{"compound": "BaZrO3", "space_group": "Pm-3m", "system": "cleavage along the (100) plane, cubic perovskite structure, cut between atomic planes 2.10 Å apart, with Zr and O outermost on one side and Ba and O on the other", "method": "DFT (r2SCAN)", "broken-bond density [per nm²]": 28.3, "longitudinal elastic constant normal to the plane [GPa]": 320}
{"compound": "BaSnO3", "space_group": "Pm-3m", "system": "cleavage along the (100) plane, cubic perovskite structure, cut between atomic planes 2.07 Å apart, with Ba and O outermost on one side and Sn and O on the other", "method": "DFT (r2SCAN)", "broken-bond density [per nm²]": 29.3, "longitudinal elastic constant normal to the plane [GPa]": 292}